Computed values

Mg5ZnSe6 (Cm) by DFT (PBEsol) => bulk modulus B0 50 GPa
InAl4Sb5 (I-4) by PET-OMAD-S (machine-learned potential) => Voigt–Reuss–Hill shear modulus 26.98 GPa, E_Hill 68.39 GPa, c11 79.37 GPa, c12 31.37 GPa, c13 36.81 GPa, c33 72.64 GPa
BaAuSn (P-6m2) by DFT (PBEsol) => ΔHf -0.71 eV atom⁻¹
Nb3Cr (P4/mmm) by optPBE-vdW => lowest zone-centre optic mode frequency (negative when imaginary) 112.3 1/cm
TaPd2Ni (P4/mmm), biaxially strained by -3.6% in the (001) plane by vdW-DF2 => mean atomic volume 15.4 Å^3/atom
VFe5 (P2/m) by DFT (PBEsol) (remark: doubtful) => total magnetic moment per atom 1.52 μB per atom
B3N2P (Imm2), -1.5% biaxial strain in the (100) plane by DFT (PBEsol) => lowest zone-centre optic mode frequency (negative when imaginary) 353.2 1/cm, average κL at 300 K 224.4 W m-1 K-1, isotropic average of the lattice thermal conductivity tensor at 300 K in the absence of isotopic disorder 251.4 W m-1 K-1
LaRuNiP2 (I-4m2) by r2SCAN meta-GGA => (ρλ)_c 19.96 10⁻¹⁶ Ω m²
Mo3In (P4/mmm) by DFT (PBEsol) => direction-averaged resistivity scaling figure of merit (ρ0λ) 14.99 10⁻¹⁶ Ω m², ρλ figure of merit for basal-plane transport 13.30 10⁻¹⁶ Ω m², (ρλ)_c 20.09 10⁻¹⁶ Ω m², Poisson's ratio (Voigt–Reuss–Hill average) 0.319, aggregate compressional wave velocity VP 5.339 km s⁻¹, shear sound speed (polycrystalline) 2.753 km s⁻¹
SnSi2P3 (P1) by r2SCAN+D3(BJ) => mean Sn–neighbor distance (4 nearest neighbors) 2.539 Å
LiN3 (R-3m) by SCAN+rVV10 => mean atomic volume 10.5 Å^3/atom
RhPt2Al2 (C2/m) by HSE06 hybrid DFT => DOS near EF (about ±0.4 eV) 0.178 states/eV per atom
TaFeCoPb (F-43m) by r2SCAN meta-GGA => total magnetic moment per atom 0.53 μB per atom
SnSiSe4 (I-4) by rev-vdW-DF2 => lowest zone-centre optic mode frequency (negative when imaginary) 54.76 1/cm
La2Zr2O7 (C2/m) by r2SCAN+D3(BJ)-ATM => εs 11.9 [observed: La2Zr2O7 (Fd-3m): static permittivity 25 (ceramic)]
CaCu2P2 (P-3m1) by SCAN+rVV10 => DOS near EF (about ±0.2 eV) 0.620 states/eV per atom